Calculated properties

ZnCa2PN (space group P21/m), hole-type charge carriers by HSE06 + SOC -> highest power factor over relaxation time (300 K) 6.4 ×10¹⁰ W/(m K² s), highest power factor over relaxation time (600 K) 20 ×10¹⁰ W/(m K² s), highest power factor over relaxation time (900 K) 34 ×10¹⁰ W/(m K² s)
Rb2GeSi3O9 (space group P63/m) by DFT-HSE06 -> electronic permittivity 2.67, refractive index 1.64, birefringence 0.012, reflectance below the gap 0.058, electronic polarisability 16.8 Å³ per formula unit